First-principles data

According to r2SCAN+rVV10, one triplet O2 molecule in amorphous Y2Si2O7 (at one cell's bottleneck, centred 1.75 Å from the nearest atom of the undisturbed glass, closest contact O to O 2.23 Å) (remark: not checked against measurements; a learned potential made the glass; bonds of the glass change; the search can miss sites where the gas takes an electron or reacts; what the saddle joins is unconfirmed; the barrier is only a lower bound for its path; the gas is partly an ion, which semilocal DFT favours; some of the gas's spin passes to the glass; one of the path's saddles is unconfirmed, so the barrier may be too low; a lower path may be missing) has a gas permeation barrier, taken as the maximum insertion energy along the easiest path through the glass with respect to the free gas of 2.69 eV, a migration energy Em (deepest site to the peak of the lowest-barrier path across the glass) of 2.49 eV and a ZPE correction to the permeation barrier of 0.05 eV.
At the r2SCAN+rVV10 level, one H2 molecule in amorphous CaMgSi2O6 (remark: not checked against measurements; a learned potential made the glass; in some cells a lower path may be missing, or one of the path's saddles is unconfirmed, so the barrier may be too low) shows a median Ea for permeation (highest transition state on the easiest route through the glass vs. the free gas, n = 5 cells) of 0.95 eV, a median ZPE-corrected permeation barrier over 5 cells, from the free gas to the highest point of the easiest path through the amorphous network of 1.13 eV, a migration barrier from the lowest-energy site to the highest saddle point on the most favorable path through the glass, median across 5 simulation cells of 0.97 eV and a diffusion activation barrier ED with zero-point vibrational energy (deepest well to the highest point on the easiest path through the amorphous matrix, median for 5 cells) of 1.06 eV.
At the r2SCAN+rVV10 level, one triplet O2 molecule in borosilicate glass with a 4:15 molar ratio of boron to silicon (model composition Si₃₀B₈O₇₂) (at one cell's bottleneck, in a ring of 8 Si, 2 B and 10 O atoms, centred 1.85 Å from the nearest atom of the undisturbed glass, closest contact O to O 2.44 Å) (remark: not checked against measurements; the glass is a bond-switching model; the search can miss sites where the gas takes an electron or reacts) shows a gas permeation barrier, taken as the maximum insertion energy along the easiest path through the glass with respect to the free gas of 0.76 eV, a migration energy Em (deepest site to the peak of the lowest-barrier path across the glass) of 1.09 eV and a ZPE correction to the permeation barrier of 0.05 eV.
According to PBE0-D3(BJ) on r2SCAN+rVV10 geometries, one Xe atom in H₁₂Si₁₀₈ model of a-Si:H with 10% H (at one cell's bottleneck, in a ring of 11 Si atoms, centred 2.19 Å from the nearest atom of the undisturbed glass, closest contact Xe to Si 2.90 Å) (remark: not checked against measurements; a learned potential made the glass; bonds of the glass change; a lower path may be missing) has a gas permeation barrier, taken as the maximum insertion energy along the easiest path through the glass with respect to the free gas of 5.73 eV and a migration energy Em (deepest site to the peak of the lowest-barrier path across the glass) of 5.96 eV.
At the r2SCAN+rVV10 level, one CO2 molecule in amorphous GeSe2 (at one cell's bottleneck, centred 2.42 Å from the nearest atom of the undisturbed glass, closest contact O to Se 2.83 Å) (remark: not checked against measurements; a learned potential made the glass) shows a gas permeation barrier, taken as the maximum insertion energy along the easiest path through the glass with respect to the free gas of 0.73 eV, a migration energy Em (deepest site to the peak of the lowest-barrier path across the glass) of 1.00 eV and a ZPE correction to the permeation barrier of 0.02 eV.
According to r2SCAN+rVV10, one Kr atom in amorphous LaAlO₃ network (at one cell's bottleneck, in a ring of 1 Al, 4 La and 5 O atoms, centred 1.32 Å from the nearest atom of the undisturbed glass, closest contact Kr to O 2.73 Å) (remark: not checked against measurements; a learned potential made the glass; bonds of the glass change; a lower path may be missing) has a gas permeation barrier, taken as the maximum insertion energy along the easiest path through the glass with respect to the free gas of 4.78 eV and a ZPE correction to the permeation barrier of 0.02 eV.
According to r2SCAN on r2SCAN+rVV10 geometries, one CO2 molecule in amorphous TiSi2O6 (at one cell's bottleneck, in a ring of 1 Ti, 7 Si and 8 O atoms, centred 1.98 Å from the nearest atom of the undisturbed glass, closest contact C to O 2.42 Å) (remark: not checked against measurements; a learned potential made the glass; for the intact gas, which may also react with the glass) has a gas permeation barrier, taken as the maximum insertion energy along the easiest path through the glass with respect to the free gas of 1.34 eV and a migration energy Em (deepest site to the peak of the lowest-barrier path across the glass) of 1.46 eV.
According to r2SCAN+rVV10, one Kr atom in amorphous MgSiO₃ network (at one cell's bottleneck, in a ring of 4 Mg, 3 Si and 7 O atoms, centred 1.56 Å from the nearest atom of the undisturbed glass, closest contact Kr to O 2.58 Å) (remark: not checked against measurements; a learned potential made the glass; bonds of the glass change; a lower path may be missing) has a gas permeation barrier, taken as the maximum insertion energy along the easiest path through the glass with respect to the free gas of 3.89 eV, a migration energy Em (deepest site to the peak of the lowest-barrier path across the glass) of 3.13 eV and a ZPE correction to the permeation barrier of 0.02 eV.
According to r2SCAN on r2SCAN+rVV10 geometries, one Ar atom in SiN:H (Si-rich, amorphous, H content 13 at.%, model Si₅₂N₅₆H₁₆) (at one cell's bottleneck, in a ring of 6 Si and 4 N atoms, centred 1.06 Å from the nearest atom of the undisturbed glass, closest contact Ar to H 2.13 Å) (remark: not checked against measurements; the glass is a bond-switching model) has a gas permeation barrier, taken as the maximum insertion energy along the easiest path through the glass with respect to the free gas of 5.67 eV and a migration energy Em (deepest site to the peak of the lowest-barrier path across the glass) of 5.09 eV.
According to rev-vdW-DF2 on r2SCAN+rVV10 geometries, one N2 molecule in amorphous Sc₂O₃ network (at one cell's bottleneck, in a ring of 4 Sc and 4 O atoms, centred 0.56 Å from the nearest atom of the undisturbed glass, closest contact N to Sc 2.19 Å) (remark: not checked against measurements; a learned potential made the glass; bonds of the glass change; for the intact gas, which may also react with the glass; a lower path may be missing) has a gas permeation barrier, taken as the maximum insertion energy along the easiest path through the glass with respect to the free gas of 4.11 eV and a migration energy Em (deepest site to the peak of the lowest-barrier path across the glass) of 2.17 eV.
According to r2SCAN on r2SCAN+rVV10 geometries, one Kr atom in amorphous ZrSiO₄ network (at one cell's bottleneck, in a ring of 2 Zr, 4 Si and 6 O atoms, centred 1.66 Å from the nearest atom of the undisturbed glass, closest contact Kr to O 2.57 Å) (remark: not checked against measurements; a learned potential made the glass; bonds of the glass change) has a gas permeation barrier, taken as the maximum insertion energy along the easiest path through the glass with respect to the free gas of 4.70 eV and a migration energy Em (deepest site to the peak of the lowest-barrier path across the glass) of 3.50 eV.
At the r2SCAN+rVV10 level, one He atom in amorphous La₂Si₂O₇ network (at one cell's bottleneck, in a ring of 2 La, 2 Si and 4 O atoms, centred 1.91 Å from the nearest atom of the undisturbed glass, closest contact He to O 2.24 Å) (remark: not checked against measurements; a learned potential made the glass) shows a gas permeation barrier, taken as the maximum insertion energy along the easiest path through the glass with respect to the free gas of 0.97 eV, a migration energy Em (deepest site to the peak of the lowest-barrier path across the glass) of 0.92 eV and a ZPE correction to the permeation barrier of 0.07 eV.
At the PBE0-D3(BJ) on r2SCAN+rVV10 geometries level, one Ar atom in amorphous GeSe network (at one cell's bottleneck, in a ring of 7 Ge and 6 Se atoms, centred 2.15 Å from the nearest atom of the undisturbed glass, closest contact Ar to Ge 2.80 Å) (remark: not checked against measurements; a learned potential made the glass; bonds of the glass change) shows a gas permeation barrier, taken as the maximum insertion energy along the easiest path through the glass with respect to the free gas of 2.57 eV and a migration energy Em (deepest site to the peak of the lowest-barrier path across the glass) of 2.30 eV.